First-principles data

When TS2 for the aqueous H2O2 oxidation of the Al-Sb bond in the Al(OH)2(H2O)-SbH2 cluster model of AlSb (3 further explicit waters, etchant at 1 mol/L, multistep oxidation; at this point: H transfer) is calculated with B3LYP-D4/C-PCM, the length of the Al–Sb bond to the leaving group is 2.666 Å and the magnitude of the imaginary frequency ν‡ is 403 cm⁻¹.